First-principles data

formula & case & functional & remark & EA [eV] \\
\hline
BiSbSeTe2 & sheet, -1.5% biaxial strain in its plane & r2SCAN+D3(BJ) & doubtful & 4.2 \\